Computed values

r2SCAN+rVV10 gives CoSn$_{3}$F$_{3}$ (No. 221) a ΔE$_{Q}$(¹¹⁹Sn) of 5.57 mm/s.